Simulation summary

HSE06 hybrid DFT predicts that rhombohedral potassium yttrium double sulfate (R32) has a theoretical least direct gap of 7.46 eV, a density of 2.84 g/cm³ and an energy above competing phases of 17 meV/atom.
HSE06 hybrid DFT gives orthorhombic Ag1 Al1 Mg2 S4 (Pmn2<sub>1</sub>) a theoretical least direct gap of 3.90 eV.
HSE06 hybrid DFT predicts that orthorhombic Cs2 Se3 Zr1 (Cmcm) has a theoretical least direct gap of 2.14 eV.
HSE06 hybrid DFT gives LiTaWO6 (P-421m) a theoretical least direct gap of 4.57 eV, a density of 7.63 g/cm³ and an energy above competing phases of 13 meV/atom.